Computed values

Within mBJ, CaH₄Rb₂ (space group I4/mmm) (-3% biaxial strain in the (110) plane) (remark: doubtful) is found to have a CBM effective mass of 1.02 mₑ.
Within HSE06@PBE, AuBr₂ClCs (space group Cm) (-2% biaxial strain in the (100) plane) (remark: doubtful: the step to a band edge, which was taken from another method's bands, may not hold here) is found to have a calculated minimum direct band gap of 0.380 eV.
Within GGA-PBEsol, Hf₂O₉Sr₃Ta (space group P3̄m1) is found to have a ρ_calc of 7.754 g/cm3, a mean nearest-neighbour distance of 2.188 angstrom, a unit-cell parameter a of 5.759 angstrom, a unit cell dimension c of 7.045 angstrom and a mean distance d_avg of the 6 nearest atoms from the Ta site of 2.001 angstrom.
BiLaOTe₂ (space group P4/nmm) was studied in PBE+D3(BJ), where its lowest zone-center optical phonon frequency (negative if imaginary) equals 20.54 cm⁻¹.